{"formula": "Ba2ZnS3", "sg": "Pnma, #62", "xc": "DFT (r2SCAN)", "heat of formation [eV/atom]": -1.96}